First-principles data

| Formula | Space group | Case | Method | Hole mass (harmonic mean over directions) [m_e] |
|---|---|---|---|---|
| Al2PSb | P-4m2, No. 115 | +1.5% strain along [001], no Poisson relaxation | PBE+D3 | 0.235 |